Simulation summary

HSE06 predicts that AgAlSSe (space group Cc) has an average distance from Se to its 4 nearest neighbors of 2.535 Å.
HSE06 gives Mg2Cd4TeSe5 (space group P1) an average distance from Se to its 4 nearest neighbors of 2.642 Å.
r2SCAN predicts that Ag5Te2Se (space group C2/c) has an average distance from Se to its 4 nearest neighbors of 2.574 Å.
HSE06 predicts that AgCdGaSe3 (space group Cc) has an average distance from Se to its 4 nearest neighbors of 2.586 Å.
HSE06 predicts that Mg4Cd6SeS3Te6 (space group C2) has an average distance from Se to its 4 nearest neighbors of 2.682 Å and an average distance from S to its 4 nearest neighbors of 2.592 Å.
PBEsol predicts that BeZnTeSe (space group Pmc21) has an average distance from Se to its 4 nearest neighbors of 2.369 Å.
r2SCAN gives Cr4AgZnTe4Se4 (space group Imm2) an average distance from Se to its 4 nearest neighbors of 2.559 Å.
HSE06 gives Li4Ga4S4Te3Se (space group P1) an average distance from Se to its 4 nearest neighbors of 2.531 Å.
r2SCAN predicts that Hg6SeSTe4 (space group Cm) has an average distance from Se to its 4 nearest neighbors of 2.705 Å and an average distance from S to its 4 nearest neighbors of 2.605 Å.
r2SCAN gives Hg2Zn3Se2S2Te (space group Pm) an average distance from Se to its 4 nearest neighbors of 2.576 Å and an average distance from S to its 4 nearest neighbors of 2.486 Å.
r2SCAN predicts that Sn2BiSbSe4S (space group Cm) has an average distance from Se to its 4 nearest neighbors of 2.910 Å and an average distance from S to its 4 nearest neighbors of 2.859 Å.
PBEsol gives Cs4Na2Li2Te3Se (space group Fmm2) an average distance from Se to its 4 nearest neighbors of 2.844 Å.